First-principles data

Task: estimate the rev-vdW-DF2//r²SCAN+rVV10 result for the reaction Ru(tmm)(CO)3 → Ru(tmm)(CO)2* + CO (Ru(tmm)(CO)3 = tricarbonyl(trimethylenemethane)ruthenium) at a full inhibitor layer of ethanol (bound by EtOH + OH* → C2H5O* + H2O; 5.6 per nm²), less one molecule per cell, on Cu2O(100) with a bridging OH density of 5.6 nm⁻², as a model of the native oxide on Cu (supercell area of 1.43 nm²) (remark: not checked against measurements).
Answer: ΔETS (vs. separated reactants) 2.08 eV, activation barrier from the adsorbed state 2.63 eV, increase in TS energy caused by the inhibitor, relative to the uninhibited surface, each at its best site 1.16 eV, reaction energy with the products still adsorbed, referenced to the separated reactants 0.88 eV and net reaction energy with reactants and products at infinite separation 2.04 eV

Q: What does optB88-vdW//r²SCAN+rVV10 give for the reaction [C2H3O2]* + Mo(CO)6 → [C2H3O2]Mo(CO)5* + CO at a full inhibitor layer of acetic acid (bound by AcOH + NH2* → C2H3O2* + NH3; 4.3 per nm²) on amorphous Si3N4 with surface densities of 4.3 NH2 and 4.3 NH per nm² (supercell area of 1.16 nm²) (remark: not checked against measurements; its edge-sharing tetrahedra may be unusually reactive; one patch of a glass that a learned potential made; the slab has a lower form)?
A: The ΔETS (vs. separated reactants) is 0.55 eV, the activation barrier from the adsorbed state is 1.32 eV, the reaction energy with the products still adsorbed, referenced to the separated reactants is 0.27 eV and the net reaction energy with reactants and products at infinite separation is 0.05 eV.

Task: estimate the r²SCAN+rVV10 result for the reaction [C6H5N]H* + Mo(NMe2)4 → [C6H5N]Mo(NMe2)3* + HNMe2 (Mo(NMe2)4 = tetrakis(dimethylamido)molybdenum) at a full inhibitor layer of aniline (bound by aniline + OH* → C6H6N* + H2O; 4.5 per nm²), less one molecule per cell, on amorphous Al2O3 with 7.2 OH per nm² (1.11 nm² cell) (remark: not checked against measurements; an unconfirmed saddle; its electronic state is in doubt; one patch of a glass that a learned potential made; the slab has a lower form).
Answer: ΔETS (vs. separated reactants) 1.64 eV and activation barrier from the adsorbed state 2.33 eV

Task: estimate the rev-vdW-DF2//r²SCAN+rVV10 result for the reaction Mo(NMe2)4 → Mo(NMe2)3* + NMe2* (Mo(NMe2)4 = tetrakis(dimethylamido)molybdenum) at a full inhibitor layer of bis(dimethylamino)dimethylsilane (bound by SiMe2(NMe2)2 → SiC6H17N2* + ½ H2; 2.0 per nm²) on pristine Mo(110) (supercell area of 1.54 nm²) (remark: not checked against measurements; an unconfirmed saddle; its electronic state is in doubt; the inhibitors move aside, over an unknown barrier).
Answer: ΔETS (vs. separated reactants) 1.73 eV, activation barrier from the adsorbed state 2.20 eV and increase in TS energy caused by the inhibitor, relative to the uninhibited surface, each at its best site 5.58 eV

Task: estimate the rev-vdW-DF2//r²SCAN+rVV10 result for the reaction O-[C6H15Si]* + MoO2Cl2 → O-MoOCl2(O[C6H15Si])* at a full inhibitor layer of butyl(dimethylamino)dimethylsilane (bound by SiMe2(nBu)(NMe2) + H* → SiC6H15* + C2H7N; 2.1 per nm²), less one molecule per cell, on amorphous SiO2 with 4.1 OH/nm² (supercell area of 1.45 nm²) (remark: not checked against measurements; an unconfirmed saddle; one patch of a glass that a learned potential made; the slab has a lower form).
Answer: ΔETS (vs. separated reactants) 0.97 eV and activation barrier from the adsorbed state 1.50 eV

Task: estimate the rev-vdW-DF2//r²SCAN+rVV10 result for the reaction [C4H7O]* + Ru(dmbd)(CO)3 → [C4H7O]Ru(dmbd)(CO)2* + CO (Ru(dmbd)(CO)3 = tricarbonyl(2,3-dimethylbutadiene)ruthenium) at a full inhibitor layer of butanal (bound by butanal → C4H7O* + ½ H2; 3.8 per nm²), less one molecule per cell, on pristine Ru(0001) (supercell area of 1.57 nm²) (remark: not checked against measurements; a spectator ligand has slipped on or left its metal).
Answer: ΔETS (vs. separated reactants) 0.15 eV, activation barrier from the adsorbed state 0.85 eV and reaction energy with the products still adsorbed, referenced to the separated reactants -0.05 eV

Task: estimate the HSE06-D3(BJ)//r²SCAN+rVV10 result for the reaction Hf(NMe2)4 → Hf(NMe2)3* + NMe2* (Hf(NMe2)4 = tetrakis(dimethylamido)hafnium) on hydroxylated monoclinic ZrO2(-111) with 4.5 bridging OH nm⁻² (supercell area of 1.33 nm²) (remark: r2SCAN+rVV10 missed its lab check on barriers).
Answer: ΔETS (vs. separated reactants) -1.86 eV

Q: What does r²SCAN+rVV10 give for the reaction Mo(CO)6 → Mo(CO)5* + CO* at a full inhibitor layer of 1-hexyne (bound by BuCCH → C6H9* + ½ H2; 5.4 per nm²) on pristine W(110) (supercell area of 1.48 nm²) (remark: not checked against measurements; from a constrained structure, not a true saddle)?
A: The ΔETS (vs. separated reactants) is 4.10 eV, the activation barrier from the adsorbed state is 4.56 eV and the increase in TS energy caused by the inhibitor, relative to the uninhibited surface, each at its best site is 9.70 eV.

Task: estimate the optB88-vdW//r²SCAN+rVV10 result for the reaction Ru(tmm)(CO)3 → C7H5O3Ru* + H* (by C-H scission; Ru(tmm)(CO)3 = tricarbonyl(trimethylenemethane)ruthenium) on pristine Pt(111) (supercell area of 1.07 nm²) (remark: r2SCAN+rVV10 missed its lab check on barriers; its electronic state is in doubt).
Answer: ΔETS (vs. separated reactants) -2.21 eV

Q: What does rev-vdW-DF2 on r²SCAN+rVV10 geometries give for the reaction Ge-O + H2 → Ge-H + H-O of one molecule with one Ge-O bond in vitreous GeO2 (one bond selected for low TS and product energies, r = 1.77 Å, CN(attacked Ge) = 4 O, CN(leaving O) = 2 Ge, angle at the leaving atom 114°) (remark: barely checked against measurements; a learned potential made the glass; probably about 0.2 eV too low, to judge by coupled cluster on molecules; reducing the cations instead may be far more favourable)?
A: The energy of the activated complex relative to the free gas and the bare glass is 1.27 eV and the barrier height from the molecule's lowest-energy configuration adjacent to the bond is 1.06 eV.

Task: estimate the rev-vdW-DF2 on r²SCAN+rVV10 geometries result for the reaction Si-O + H2O → Si-OH + H-O of one molecule with one Si-O bond in vitreous Hf2Si2O5N2 (one typical bond, r = 1.59 Å, θ(Si–O–Si) = 171°, nearest neighbors of attacked Si: 3 O and 1 N, of leaving O: 2 Si) (remark: barely checked against measurements; a learned potential made the glass; other bonds change too; probably about 0.2 eV too low, to judge by coupled cluster on molecules; the search is unsure in glasses with a metal; the highest of 2 saddles; the attacked bond doesn't fully break; a higher saddle may lie on the way).
Answer: energy of the activated complex relative to the free gas and the bare glass 1.04 eV

Q: What does ωB97M-V//r²SCAN+rVV10 give for the reaction O-H* + MoO2Cl2 → O-MoO2Cl* + HCl at a full inhibitor layer of bis(dimethylamino)dimethylsilane (bound by SiMe2(NMe2)2 + 2 H* → SiC4H13N* + C2H7N; 2.0 per nm²), less one molecule per cell, on amorphous WO3 with 4.1 OH per nm² (a model of tungsten's native oxide) (1.46 nm² cell) (remark: not checked against measurements; from a constrained structure, not a true saddle; one patch of a glass that a learned potential made)?
A: The ΔETS (vs. separated reactants) is -0.58 eV, the activation barrier from the adsorbed state is 0.63 eV and the increase in TS energy caused by the inhibitor, relative to the uninhibited surface, each at its best site is -0.37 eV.